First-principles data

Task: estimate the r²SCAN result for intermetallic VCrFe₄Pt₁₈ (I4/mmm, #139) (remark: not the ground state).
Answer: volume 14.7 Å³ per atom